Computed values

Calculations on *CH3CH → *CH3C + *H on the Al/Ni-terminated NiAl(110) facet with rev-vdW-DF2 (remark: not checked against measurements) yield a reaction energy (each species adsorbed separately) of -0.36 eV.

Calculations on the gas-phase dissociation SiH(OEt) → SiH + OEt with PBE0-D3(BJ)//ωB97X-D3(BJ) (remark: not checked against measurements; a structure keeps a stray imaginary mode) yield a bond dissociation energy at 0 K of 4.40 eV.

With RPBE//r²SCAN+rVV10, we obtain for aluminum (111) surface, bare before adsorption, with 7.3 × 10¹⁴ F atoms/cm² adsorbed (A = 0.83 nm² per surface cell) (remark: a rebuilt layer, which a real surface needn't reach; r2SCAN+rVV10 missed its lab check on level shifts) a work function of 4.58 eV and a change in work function from the unmodified surface of 0.56 eV.

Calculations on a Ga atom (bonded to 5 O; 3.43 Å from the defect) at interstitial H (charge -1; as H on metal; nearest metals Ga at 1.6 Å, Zn at 2.1 Å, Ga at 2.7 Å, Ga at 3.1 Å and Ga at 3.2 Å) in amorphous oxide with a metal composition of In:Ga:Zn = 1:2:1 with r²SCAN (remark: such values missed their lab check; a learned potential made the glass; usually not the lowest form at this charge; includes a lasting rearrangement of the glass) yield a quadrupole coupling C_Q of ⁷¹Ga of -20.1 MHz and a field-gradient asymmetry η of 0.09.